DFT results

According to r2SCAN+rVV10, a free-standing (-101) film of 3 cation layers cut from monoclinic (P21/c) Hf0.5Zr0.5O2 (Hf and Zr in alternate planes, bare) (remark: not checked against measurements; the film left that phase as it relaxed, and what it became depends on the search) has a slab energy in excess of the bulk crystal divided by the total area of both surfaces of 1.570 J m⁻², an energy difference E − E_m (m: bulk monoclinic P21/c phase) of 1144.2 meV per cation and a vacuum-level difference ΔE_vac between the two sides (absolute value) of 0.00 eV.